At the r²SCAN level, ordered Mg₀.₂₅Cd₀.₇₅Se (P4̄3m, no. 215) (carriers: holes, per-atom: 0.1) shows a superconducting Tc at 0.1 holes/atom (r2SCAN) of 0.0 K, a superconducting critical temperature Tc at a hole doping of 0.1 per atom (anisotropic theory, r2SCAN) of 0.0 K, a r2SCAN electron-phonon coupling constant λ at a doping of 0.1 holes per atom of 0.27 and a r2SCAN logarithmically averaged phonon energy ħω_log at a doping of 0.1 holes per atom of 6.7 meV.